First-principles data

r2SCAN gives CdPbAs2 (space group P-4m2) a volume of 30.0 Å³/atom. SevenNet-l3i5 (machine-learned potential) gives ZnFeP2O7 (space group P1) a volume of 11.8 Å³/atom. PBEsol+SOC predicts that CaCuTeF (space group P4/nmm) has a formation energy of -1.86 eV/atom. rigid-ion Morse (force field) gives paraelectric barium aluminate a lowest optical phonon at the zone centre (negative if imaginary) of 52.95 cm⁻¹.